According to r²SCAN, ScPd7Si2 (space group I4/mmm) has a density of 9.10 g cm⁻³, a decomposition energy (negative if stable) of 22 meV/atom, a cohesive energy Ec of 4.98 eV per atom and a total density of states (TDOS) at EF of 0.27 per eV per atom.